First-principles data

compound & space group & system & method & remark & result \\
\hline
Si(100)-p(2×2) (clean, buckled dimers) & - & band of the Hf-N stretch of N bonded to two C and Hf (mixed with the symmetric Hf-C stretch of CH bonded to two C and Hf; the lower in wavenumber of 2 such; one mode per cell) at the reacting site after the step HfCp(NMe2)3 → Hf(C5H5)(NMe2)2* + NMe2*, simulation cell of 1.2 nm² & r2SCAN+rVV10 & the product may have lower forms & average interatomic distance in the bonds that stretch 2.020 Å; axial component of the bond's Cartesian interatomic force constant 17.5 eV/Å²; portion of the band attributable to the stated motion 34 % \\
bare hexagonal La$_2$O$_3$(0001) & - & ordered monolayer of the thiol C12H26S (R-SH → RS* + H*, R = dodecyl, H* on a surface anion), 4.99 molecules/nm², 2 per cell & rev-vdW-DF2 & this kind of calculation missed its lab check; such changes were mostly too negative; includes a rearrangement of the surface & coating-induced work function change Δφ from the vacuum level shift under flat-band conditions -0.25 eV \\
Ga$_2$O$_3$ in the amorphous state & - & Ga atom (bonded to 5 O; 2.42 Å from the defect) at interstitial H (charge +1; as a hydroxyl; nearest metals Ga at 2.4 Å, Ga at 2.4 Å, Ga at 2.6 Å, Ga at 2.7 Å and Ga at 3.4 Å) & LAK on r2SCAN geometries & such values missed their lab check; a learned potential made the glass & ⁷¹Ga quadrupolar coupling constant C_Q 15.5 MHz \\
triply charged cation [Ir(C$_6$H$_5$N$_3$)(H$_2$O)$_5$]³⁺ in water & - & octahedral, singlet, ligand bound by 1 ring N, protonated at ring N; ligand, in any protonation state: benzotriazole & ωB97M-V/SMD//B3LYP-D4 with no outer waters & - & IAO charge on Ir 1.37 e; intrinsic atomic orbital charge on the benzotriazole ligand 0.35 e; mean q$_{IAO}$ per H₂O ligand 0.26 e; highest IAO charge on any H atom 0.459 e \\
V_Si near the Al$_2$O$_3$/Si(001) interface & - & 4.6 Å into the Si from interface 2, the lower (001) face of Si against Al2O3, at a site bonded to 4 Si, Fermi level at the VBM of Si, against Si & DFT-r2SCAN & one site in one model; not checked against measurements & formation energy (q = +2) 4.00 eV; formation energy (q = +1) 3.68 eV; formation energy (q = 0) 3.61 eV \\
N3 Nb4 & I4/mmm & yttrium diffusion via vacancies, Nb-site species + V_Nb pair, chemical-potential range cut off by elemental precipitation or spontaneous vacancies, stability against other compounds not imposed & PBEsol on r2SCAN geometries & the same calculation in r2SCAN missed its lab check; diffusion in real samples may be far faster & activation energy of diffusion with equilibrium vacancies, Nb-rich 6.06 eV; activation energy of diffusion with equilibrium vacancies, N-rich 4.02 eV \\
surface reaction NH_ads + O_ads → OH_ads + N_ads on Pt(111) & - & - & harmonic transition-state theory on rev-vdW-DF2 & this method missed its lab check on barriers & log10 of the site-normalized forward rate constant in s⁻¹ at unit coverages, 200 °C -2.1; log10 of the site-normalized forward rate constant in s⁻¹ at unit coverages, 300 °C 0.6; log10 of the site-normalized forward rate constant in s⁻¹ at unit coverages, 400 °C 2.5; log10(k$_{rev}$/s⁻¹) at 300 °C, per site at unit coverages 3.3 \\
cubic boron monoarsenide & F$\bar{4}$3m & scandium at the boron position, minimum-energy configuration at every charge state & DFT-HSE06 & not checked against measurements & formation enthalpy change ΔH$_f$ of the defect (q = +1, E$_F$ = E$_{VBM}$) at -1.5% hydrostatic volumetric strain 275 meV; formation enthalpy change ΔH$_f$ of the defect (q = +1, E$_F$ = E$_{VBM}$) at +1.5% hydrostatic volumetric strain -272 meV; ΔE$_{form}$ (-1% strain, uniaxial stress ∥ [110], q = +1, E$_F$ at VBM, most stable orientation) 144 meV; ΔE$_{form}$ (+1% strain, uniaxial stress ∥ [110], q = +1, E$_F$ at VBM, most stable orientation) -144 meV \\
4H-SiC & P63mc & S on C's site next to Ti on Si's site, in its lowest form at each charge & DD-r2SCAN & not checked against measurements & P$_{min}$ (q = 0), lowest principal value of the elastic dipole tensor P$_{ij}$ (P > 0 for expansion) 14.7 eV; intermediate principal elastic dipole component, charge 0 (sign convention: positive = expansive) 27.2 eV; elastic dipole tensor, max. principal value (q = 0, > 0 for expansion) 27.2 eV \\
La$_2$Hf$_2$O$_7$ in the amorphous state & - & reaction Hf-O + H2 → Hf-H + H-O of one molecule with one Hf-O bond, at one 2.15 Å bond picked for a low transition state and for a low product, with the attacked Hf bonded to 6 O, and the leaving O to 2 Hf and 2 La at angles of 90°, 123° and 126° to the bond & r2SCAN+rVV10 & barely checked against measurements; a learned potential made the glass; other bonds change too; probably about 0.2 eV too low, to judge by coupled cluster on molecules; the search is unsure in glasses with a metal; the energy may include a settling of the glass & transition state energy E$_{TS}$ (referenced to the free gas and pristine glass) 0.52 eV \\
the reactant complex of the gas-phase protolysis Ta(CH3)3Cl2 + HCl → Ta(CH3)2Cl3 + CH4 & - & singlet & ωB97X-D3(BJ) & - & entropy with respect to the infinitely separated reactants (298 K, 1 bar) -109.5 J/(mol K); overall charge on the first reactant's atoms by Hirshfeld (stockholder) partitioning 0.00 e \\
a Si dangling bond (backed by two Si and one O) near the interface of HfO2/SiO2 on Si(001) & - & 0.5 Å into the Si from interface 4, the lower (001) face of Si against SiO2, total charge 0, reaction: Si-H + HF → Si-F + H2 & r2SCAN+rVV10 & one path at one site in one model; not checked against measurements & ΔE$_{rxn}$ (separated reactants → separated products) -1.40 eV \\